We ran r2SCAN on orthorhombic Rb$_{2}$SiAs$_{2}$ (space group #72) and found that its formation enthalpy is -0.58 eV/atom.
When monolayer Mo$_{0.25}$W$_{0.75}$Te$_{2}$ stacked on monolayer GaSe is calculated with HSE06 with r2SCAN's spin-orbit shift, the calculated band gap of the bottom layer is 2.98 eV and the calculated band gap of the top layer is 1.22 eV.
When TiN(001) on SrF2(111) (fluorite structure) is calculated with r2SCAN+rVV10, the interfacial distance is 2.12 Å.
When Mo$_{3}$B$_{2}$(201) on a cubic HfO$_{2}$(110) substrate is calculated with r2SCAN+rVV10 with HSE06 band edges (remark: this method failed a lab check: a barrier's change between two metals on one substrate), the Schottky barrier Φ$_{n}$ is 1.71 eV and the Schottky barrier Φ$_{p}$ is 3.72 eV.